Computed values

- elementary step SiH3N(CH3)2(ads) → SiH2N(CH3)2(ads) + H(ads) on CsCl-structured RuSi(110) terminated by both Ru and Si, at a trimethylenemethane precoverage of 2.1 nm⁻², 0.97 nm² cell, tmm: trimethylenemethane: harmonic transition-state theory on rev-vdW-DF2 (remark: this method missed its lab check on clean surfaces' barriers; an adsorbed state may be short-lived; it may split as it lands; may be too fast, as any rise to the separated fragments isn't counted) log10 k_fwd (s⁻¹) at 200 °C 10.2, log10 k_fwd (s⁻¹) at 300 °C 10.8, log10 k_fwd (s⁻¹) at 400 °C 11.2
- surface reaction AlCl4* → AlCl3* + Cl* over η2-CuAl(001) (Al/Cu termination, b < c < a setting): harmonic transition-state theory on rev-vdW-DF2 (remark: this method missed its lab check on barriers) log10 k_fwd (s⁻¹) at 200 °C 12.3, log10 k_fwd (s⁻¹) at 300 °C 12.4, log10 k_fwd (s⁻¹) at 400 °C 12.4, base-10 logarithm of the per-site reverse rate constant in s⁻¹ at 300 °C and unit coverages 9.0